Simulation summary

revPBE predicts that RuNiCu2 (P4/mmm) (at 6 GPa) has an atomic volume of 12.1 A^3/atom. PET-OMat-S (machine-learned potential) predicts that ZnCa4O5 (I4/mmm, no. 139) ([001] axis strained uniaxially by +1.6%) has an atomic volume of 13.6 A^3/atom.